At the DFT-LDA level, AgBaBiS2Se in Pm (remark: doubtful: it includes the strain energy of another functional's geometry) shows a ΔH_mix relative to BaAgBiSe3 (P21/m) and BaAgBiS3 (P21/m) of 12.55 meV/atom.